Calculated properties

cubic ordered InSb0.75As0.25 (P-43m)
functional: LDA
remark: doubtful: it includes the strain energy of another functional's geometry
enthalpy of mixing ΔH_mix from the F-43m end members InSb and InAs: 14.84 meV per atom

cubic ordered InSb0.25As0.75 (P-43m)
functional: PBEsol
remark: doubtful: it includes the strain energy of another functional's geometry
enthalpy of mixing ΔH_mix from the F-43m end members InSb and InAs: 17.28 meV per atom